DFT results

Crystal  Symmetry  System  Method  Remark  net magnetization [μB/atom]
CoNi5  P4/mmm  (101) surface, 9.5 Å film  r2SCAN  -  0.94
Mn2Pd3Au6 (100) surface  C2/m, monoclinic  8.6 Å thick film  PBEsol  -  0.82
Ca2MnN3  P-1, triclinic  -  HSE06  -  0.17
MnTiF6 (001) surface  Fm-3m, cubic  11.9 Å thick film  r2SCAN  -  0.62
Co2Ni2GeSi3 (110) surface  Fmm2, orthorhombic  11.0 Å thick film  PBEsol  -  0.03
CoTeBr  Pmmn, orthorhombic  -  r²SCAN+rVV10  -  0.04
Ta2VO6  P42/mnm  (100) surface, 7.1 Å film  HSE06  not the ground state  0.26
TaFeTe2  P3m1, trigonal  2D form, 1L nanosheet  rVV10  -  0.25
Nd2CuZn4Ga3  P-4m2  -  HISS  -  0.63
MnNi2Al3  P4/mmm  (110) surface, 4.0 Å film  HSE06  -  0.62
Cr2HfVN4 (11-20) surface  R3m, rhombohedral  4.5 Å thick film  r2SCAN  doubtful  0.71
Rb2LiTiCl6 (10-10) surface  P-3m1, trigonal  18.1 Å thick film  SOGGA  -  0.10
MnSnSe4  C2/m, monoclinic  -  rVV10  -  0.45
Ru3Co2Ni2  Cm, monoclinic  -  r2SCAN  -  0.65
Co6PdNi  P3m1  -  r2SCAN  -  1.50
Nb4CrFeB4  P4/m, tetragonal  -  PBEsol  -  0.16
CaCo4As2  -  film, in (100) orientation,, film thickness ~14 Å, plane indexed on the ordered lattice, Bi replacing the outermost As atoms  PBEsol  doubtful  0.30
Ru5Ni6Co  Immm, orthorhombic  -  vdW-DF2  -  0.12
CrMo2WPt4Pd4  Pmm2, orthorhombic  -  r2SCAN  -  0.21
CoPt2 (100) surface  I4/mmm, tetragonal  4.0 Å thick film  HISS  -  1.10
GdLa2O3  -  (10-10) film, about 9 Å thick (on the ordered crystal's own axes), with Y for the outermost La  HSEsol  -  1.19
Hf2Co6B  -  film, in (111) orientation,, ~9 Å thick, indexed on the ordered crystal's axes  PBEsol  -  0.38
Eu2O2S  P-3m1  -  HISS  -  2.40
SrAgCrTe3 (010) surface  P2_1/m, monoclinic  6.3 Å thick film  r2SCAN  -  0.50